First-principles data

Cu(100) clean surface, reaction NH3 → NH2* + H* (dissociative adsorption), slab model with a 1.01 nm² lateral cell / RPBE//r2SCAN+rVV10 (remark: r2SCAN+rVV10 missed its lab check on barriers) / ΔE‡ (from the adsorbed state) 1.59 eV / ΔETS with reactants at infinite separation as reference 1.29 eV / reverse activation energy 1.02 eV
α-cristobalite SiO₂(101) at a coverage of 4.9 NH₂ nm⁻², band of the Si-N stretch of NH2 bonded to Hf and Si (one mode per cell) at the reacting site after the step N-H* + Hf(NEtMe)4 → N-Hf(NEtMe)3* + HNEtMe, computational cell 1.6 nm² in area / rev-vdW-DF2 (remark: such values missed their lab check in r2SCAN+rVV10; one of several forms of this termination; the product may have lower forms; less sure, as it couples to atoms that were held) / harmonic frequency 766 cm-1